Crystal	Method	Remark	log10 rate constant (upper bound, cm3 molecule-1 s-1, 100 °C, high-P limit)	log10 rate constant (upper bound, cm3 molecule-1 s-1, 200 °C, high-P limit)	log10 rate constant (upper bound, cm3 molecule-1 s-1, 300 °C, high-P limit)	log10 rate constant (upper bound, cm3 molecule-1 s-1, 400 °C, high-P limit)
the gas-phase ligand exchange Ti(CH3)Cl3 + AlI3 → Ti(CH3)Cl2I + AlClI2	collision-limit rate theory on PW6B95-D3(BJ)//ωB97X-D3(BJ)	not checked against measurements; no saddle was found, and the real rate may be far lower	-9.8	-9.7	-9.7	-9.6
gas-phase abstraction Si(CH3)3(N(CH3)2) + Br → Si(CH3)3(N(CH2)(CH3)) + HBr	collision-limit rate theory on ωB97M-V//ωB97X-D3(BJ)	no saddle was found, and the real rate may be far lower	-10.4	-9.9	-9.6	-9.5